Calculated properties

At the DFT-r2SCAN level, Pca2₁ Hf0.5Zr0.5O2 with 6.25% Gd on cation sites, compensated by vacancies on 1.56% of O sites ((001) film, -3% biaxial strain, Hf15Zr15Gd2O63 SQS cell, homogeneous polarization switching with polar and spacer layers interchanged) (remark: the same calculation in r2SCAN+rVV10 missed its lab check; real films switch at far lower fields) shows a theoretical intrinsic coercivity from the steepest slope of the polarization-reversal path, forward of 11.4 MV/cm and a homogeneous-switching coercive field from the path's steepest slope, backward of 7.3 MV/cm. According to r²SCAN with semicore states, an O atom (bonded to 3 In and 1 Zn at 1.88 to 2.45 Å) in amorphous multicomponent oxide with In, Ga and Zn cations in a mole ratio of 4:2:3 (quenched sample no. 4, free of defects) (remark: such values missed their lab check; a learned potential made the glass; the sign means little, as η is near 1) has an oxygen-17 quadrupolar coupling C_Q of 3.35 MHz. According to r²SCAN+rVV10, H2 adsorbed on a full inhibitor layer of acetic acid (bound by AcOH + NH2* → C2H3O2* + NH3; 4.3 per nm²) on amorphous Si3N4 with 4.3×10¹⁴ cm⁻² NH2 and 4.3×10¹⁴ cm⁻² NH (A = 1.16 nm² per cell) (remark: one patch of a glass that a learned potential made; the slab has a lower form) has a shortest distance from the molecule's H to the surface's C of 2.80 Å and an adsorbate net charge from Bader analysis of 0.00 e. According to HSE06 on r²SCAN geometries, an O atom (bonded to 2 In and 2 Ga at 1.83 to 2.26 Å) in amorphous InGaZnO4 (cooled at 270 K/ps) (defect-free, quenched sample 1) (remark: such values missed their lab check; a learned potential made the glass; the sign means little, as η is near 1) has an oxygen-17 quadrupolar coupling C_Q of 2.49 MHz. At the DFT-r2SCAN level, an In atom (neighbours O at 2.11, 2.12, 2.22, 2.35 and 2.37 Å; H at 1.94 Å; nearest metal In at 3.29 Å; 1.94 Å from the defect) at an O vacancy holding one H (charge +1; as H on metal; the missing O was bonded to 3 In; nearest metals In at 1.9 Å, In at 2.2 Å, In at 2.8 Å, In at 3.3 Å and In at 3.6 Å) in amorphous multicomponent oxide with In, Ga and Zn cations in a mole ratio of 10:1:1 (remark: not checked against measurements; a learned potential made the glass; without the cell's charged background, about 0.2 eV higher per unit of positive charge; with the core hole its sign may differ) shows an initial-state In 1s binding energy relative to the average for indium in the defect-free film of 0.40 eV and an In 1s BE shift (initial state only, same atom, defective minus pristine) of 0.41 eV. According to LC-ωPBE-D3(BJ)/SMD//B3LYP-D4, H3O⁺-promoted hydrolysis of the Si–O bond in the Ga silicate model cluster Si(OH)3-OGa(OH)2(H2O) in water (3 extra explicit H2O, [etchant] = 1 M, associative pathway) (remark: this method missed its lab check; in ωB97M-V/SMD it lies below a neighboring minimum, so is no barrier from that side; includes the metal's uptake of water; the metal may hold too few waters; forms with a further bridge, which can be much lower, were left out) has a ΔG of TS1 for Si-O bond formation at 25 °C with respect to the separate reactants of 52.7 kJ/mol. At the HISS level, a Si dangling bond (backed by three Si, a centre of the Pb family) near the interface of Si2N2O on (001)-oriented Si (0.8 Å into the Si from interface 1, total charge 0, reaction: Si• + H2 → Si-H + H) (remark: one path at one site in one model; the released atom ends up bonded, not free; an end point may not be fully relaxed; the same calculation in HSE06 missed its lab check) shows an energy barrier from the initial state to the transition state of 0.93 eV. According to scalar-relativistic LDA, the Ge–Xe pair (neutral atoms, isolated) (lowest-lying state found, classical elastic scattering, repulsive part of the interaction, vs. relative kinetic energy) (remark: not checked against measurements) has a momentum-transfer cross section at 100 eV of 5.01 Å², a momentum-transfer cross section at 300 eV of 3.07 Å², a momentum-transfer cross section at 1000 eV of 1.70 Å² and a momentum-transfer cross section at 3000 eV of 0.889 Å². At the DFT-PBEsol level, indium phosphide in F-43m (fully relaxed (110)[1-10] shear deformation) (remark: not checked against measurements; another distortion may set in much earlier) shows an engineering shear strain γ at the ideal shear strength of 35 %. According to RPBE ΔSCF on r²SCAN+rVV10 geometries, a Br atom (in Br3Si; bonded to Si; one of 2 alike) of reacted SiBr4 (split into Br3Si (on Al and Ni) and Br (on Al and Ni)) on bare NiAl(110) (coverage 1.08 per nm²) (remark: not checked against measurements; other products may be lower) has a Br 3d5/2 CLS vs. Si-bonded Br in gas-phase SiBr4 (WF of the adsorbate-free surface added) of -2.55 eV. According to one-shot HSE06 on r²SCAN+rVV10 orbitals and geometries, a free-standing (0001) film of 4 cation layers cut from layered hexagonal (P63/mmc) GaN (indexed on a 3.3 × 3.3 × 4.7 Å cell, bare) (remark: not checked against measurements; the k-mesh can miss a band edge) has an ionisation energy on the higher-vacuum-level side of 5.93 eV, a lower of the two faces' vacuum levels minus the valence band edge energy of 5.90 eV, an electron affinity (E_vac − E_C), higher-E_vac face of 2.98 eV, an EA (lower-vacuum-level face) of 2.95 eV and a theoretical E_g (counting any surface states) of 2.95 eV. According to DD-RSH-CAM, Er on Ga's site in GaAl7N8 in Cm (an ordered alloy) has an emission FWHM at 300 K for electron capture in charge state +1 of 0.61 eV. At the rev-vdW-DF2 level, CHCHC adsorbed on the (131) surface of C54-phase TiSi2 with mixed Si/Ti termination (lattice parameters a < b < c) (remark: this method missed its lab check) shows a formation energy ΔE_f with respect to gaseous CH4 and H2 of 3.02 eV. At the DFT-r2SCAN level, the coherent twin boundary with (111) as the twin plane in indium antimonide in F-43m (rotation twin, in-plane biaxial strain of −2%) shows an expansion normal to the fault plane of 0.002 Å and a change in electron potential energy across the fault in the direction of the cation face of -0.005 eV. At the ωB97X-D3(BJ) level, gaseous TiEtCl2⁻ (triplet, rearranged, anion of: dichloro(ethyl)titanium) shows an energy of zero-point vibrations of 1.758 eV. According to HSE06 on r²SCAN geometries, an O atom (bonded to 1 In, 2 Ga and 1 Zn at 1.86 to 2.33 Å) in amorphous multicomponent oxide with In, Ga and Zn cations in a mole ratio of 1:4:1 (quenched sample no. 1, free of defects) (remark: such values missed their lab check; a learned potential made the glass) has an oxygen-17 quadrupolar coupling C_Q of -3.49 MHz. At the TASK level, a single Si vacancy in the near-interface region of HfO2 on (001)-oriented Si (on the Si side, 1.7 Å from interface 1 (HfO2 on the top (001) face of Si), site with 4 Si nearest neighbors) (remark: one site in one model; one charge is only metastable; includes a wider rearrangement of the stack; not converged with the cell's size; the same calculation in HSE06 missed its lab check) shows an energy of the +2/+1 charge transition level above the valence-band maximum of silicon of -0.22 eV and an energy of the +1/0 charge transition level above the valence-band maximum of silicon of 1.17 eV. According to DFT-r2SCAN, Ir on a lattice site in germanium (spin-polarized, total moment 1 μB at charge state 0 and 0 μB at charge state -1) (remark: the spin is unsure; one charge would lose its carrier to a band; such energies were too low in their lab check) has a vertical defect-to-conduction-band transition energy, initial charge -1 of 0.18 eV and a vertical emission energy for recombination of a valence band hole with the defect in charge state -1 of 0.27 eV. According to B3LYP-D4/C-PCM with 12 explicit outer waters, the neutral complex [Pd(NO3)(OH)(H2O)2] in water (square planar, singlet, ligand bound by 1 O; ligand, in any protonation state: nitrate) has a mean palladium–ligand oxygen bond length of 2.058 Å, an average Pd–O(hydroxide) bond length of 1.987 Å, a d_avg(Pd–OH₂) of 2.058 Å, a number of solute–H···OH₂ hydrogen bonds to the outer waters of 4 and a number of H-bonds accepted by the solute from the outer waters of 3. According to optB88-vdW//r²SCAN+rVV10, the reaction O-H* + MoCl5 → O-MoCl4* + HCl at a full inhibitor layer of (3-aminopropyl)triethoxysilane (bound by APTES + H* → SiC7H18NO2* + C2H6O; 1.4 per nm²), less one molecule per cell, on a-SiO2 with an OH site density of 4.1 sites/nm² (A = 1.45 nm² per cell) (remark: not checked against measurements; one patch of a glass that a learned potential made; the slab has a lower form) has a ΔE, separated reactants → adsorbed products of -0.80 eV. According to DFT-r2SCAN, the NiSi2(111)/3C-SiC(111) coincidence interface (Si/Si termination) containing interstitial C (area per solute 1.13 nm², supercell with 9:13 surface cells, rotation angle 13.9°, in-plane strains in SiC of 2.9% and 2.9%) (remark: not checked against measurements; an idealized interface, with no sites tried inside the SiC) has an E_seg,min (bulk interstitial reference in NiSi2, negative = bound) of -1.87 eV. According to binary-encounter-Bethe (BEB) theory on Hartree-Fock orbitals with an ωB97M-V threshold, gaseous VS (name: vanadium monosulfide) (remark: not checked against measurements; its ionization threshold is unsure; Hartree-Fock's electronic state may differ from DFT's) has a maximum total EI cross section of 8.88 Å² and an energy of the electron-impact ionisation cross-section maximum of 53 eV. At the unimolecular rate theory on ωB97M(2)//PBE0-D3(BJ) level, gaseous Al(CH3CH(CH3)O)I2 (at 10 Pa with 100 Pa N2 as the bath gas) (remark: the same calculation in ωB97M-V missed its lab check on main-group rates) shows a log10 of the total unimolecular decomposition rate constant in s⁻¹ at 100 °C, one-step channels of -6.3, a log10 of the total unimolecular decomposition rate constant in s⁻¹ at 200 °C, one-step channels of -1.2, a log10 of the total unimolecular decomposition rate constant in s⁻¹ at 300 °C, one-step channels of 1.4, a log10 of the total unimolecular decomposition rate constant in s⁻¹ at 400 °C, one-step channels of 3.1 and a temperature at which the overall one-step unimolecular dissociation rate reaches 0.01 s⁻¹ of 180 °C. At the DFT-r2SCAN level, S in the symmetric tilt Σ3(112)/[1-10] GB of fcc Cu (on a Cu site at a distance of 3.0 Å from the grain boundary plane, 1 solute atom per 0.63 nm² of boundary) (remark: this method missed its lab check) shows a solute binding energy relative to a substitutional site in bulk Cu, negative if bound of -0.27 eV. At the r²SCAN+rVV10//rev-vdW-DF2 level, an adlayer of Cp on Ru/Si-terminated CsCl-type RuSi(110) (in-plane cell area 1.7 nm²) (remark: not checked against measurements) shows a mean formation energy per adsorbate at 4.1 per nm², against CH4(g) and H2(g) of 6.26 eV and a mean formation energy per adsorbate at 4.7 per nm², against CH4(g) and H2(g) of 6.61 eV. According to r²SCAN+rVV10//rev-vdW-DF2, the reaction SiH2F2* → SiHF2* + H* on Si-terminated NbSi2(10-12) (remark: the same calculation in rev-vdW-DF2 missed its lab check) has a forward activation barrier from the adsorbed reactant of 0.09 eV and a transition-state energy referenced to the vapor-phase reactant of -0.87 eV. At the HSE06-D3(BJ)//r²SCAN+rVV10 level, the reaction Zr* + 4 F* + 2 NH3(g) → ZrF4(NH3)2(g) at the added Zr atom (originally bonded to 6 F) on β-ZrF4(100) + 1 ZrF4 unit (surface area of 1.54 nm² per cell) (remark: not checked against measurements) shows a ΔE_rxn per atom removed (overall reaction) of -0.15 eV. According to r²SCAN-D4//ωB97X-D3(BJ), the gas-phase electron-impact dissociative ionization PtCl(CO) + e⁻ → CO⁺ + PtCl + 2e⁻ (remark: not checked against measurements) has a 0 K thermochemical limit for the reaction of 16.94 eV. According to DFT-PBEsol, substitutional B on the Hf site in m-hafnia (q = -1, B displaced from the lattice site on relaxation, similar to a vacancy–interstitial complex) has an interatomic distance between B and the closest of the oxygen atoms neighboring it or its unrelaxed position of 1.37 Å, a longitudinal spring constant between boron and its nearest oxygen atom among the neighbors of its relaxed and initial positions of 25.1 eV/Å², an interatomic distance from B to its 2nd nearest O among the neighbours of B and of its original site of 1.38 Å, a B–O bond-stretching force constant k (2nd closest O among the neighbours of B and of its original site) of 22.6 eV/Å², a 3rd shortest B–O distance, counting neighbors of B and of its unrelaxed position of 1.41 Å and a B–O bond-stretching force constant (3rd closest O atom among the neighbours of B and of its original site) of 19.3 eV/Å². At the PBEsol ΔSCF on r²SCAN+rVV10 geometries level, an O atom (in OH; bonded to H, and to Si and Co of the surface) of reacted CF3COOH (split into OH (on Co and Si) and C2F3O (on Co and Si)) on clean CoSi2(111) with the surface stacking sequence Si/Co/Si (adsorbed at a surface density of 0.91 × 10¹⁴ per cm²) (remark: its lab check passed, but had no case like this; other products may be lower) shows an O 1s core-level binding energy relative to E_F (calibrated against one experimental peak) of 532.05 eV. At the DFT-r2SCAN level, the complex formed by substitutional F on the C site and substitutional Ti on the Si site in 4H-silicon carbide (4H polytype, charge -1, C1 symmetry, atom: the defect's F, with 1 Si and 1 Ti as neighbours) shows a Si-F-Ti angle of 140 degrees. According to RPBE//rev-vdW-DF2, MoCp2Cl2 adsorbed on Mo(110) (remark: the same calculation in rev-vdW-DF2 missed its lab check; some starts fell apart, so it may be short-lived) has a ΔE_ads (negative for stable adsorption) of -0.93 eV and a ΔE_form (ref. Mo(s), CH4(g), HCl(g), H2(g)) of 11.63 eV.